Computed values

Crystal & System & Theory & Remark & O K-edge XANES peak cross-section (only peak) [Mb] \\
\hline
amorphous InGaZnO$_{4}$ (a-InGaZnO$_{4}$) & O atom (of a hydroxyl; neighbours Zn at 1.93 Å (which has 4 O), In at 2.13 Å (6 O), Zn at 2.17 Å (5 O); H at 0.979 Å; 0.98 Å from the defect) at interstitial H (charge +1; as a hydroxyl; nearest metals Zn at 2.2 Å, Zn at 2.4 Å, In at 2.5 Å, Ga at 2.7 Å and Ga at 2.8 Å), spectrum broadened by 1 eV, photon energies calibrated using the experimental ZnO peak & r2SCAN with a full core hole & not checked against measurements; a learned potential made the glass & 1.29 \\